First-principles data

Task: estimate the r²SCAN result for Hf3 N2 O3 in Cm, no. 8 (at 600 kelvin).
Answer: phononic part of the thermal conductivity for heat flow along the crystallographic a axis 5.3 W/m-K, phonon thermal conductivity along b 7.4 W/m-K and κ_lat (c axis) 7.8 W/m-K

Task: estimate the r2SCAN+rVV10 result for Sr2AuP in P21/m (at 600 K).
Answer: phononic part of the thermal conductivity for heat flow along the crystallographic a axis 1.0 W/m-K, phonon thermal conductivity along b 1.0 W/m-K and κ_lat (c axis) 1.0 W/m-K

Task: estimate the r²SCAN result for Mg1 O6 Pd1 Te1 in P-31c, no. 163 (at 600 kelvin).
Answer: phononic part of the thermal conductivity for heat flow along the crystallographic a axis 9.8 W/m-K, phonon thermal conductivity along b 9.8 W/m-K and κ_lat (c axis) 3.0 W/m-K

Task: estimate the r²SCAN result for Cs1 Pb1 in I4_1/acd, no. 142 (at 300 kelvin).
Answer: phononic part of the thermal conductivity for heat flow along the crystallographic a axis 0.19 W/m-K, phonon thermal conductivity along b 0.19 W/m-K and κ_lat (c axis) 0.19 W/m-K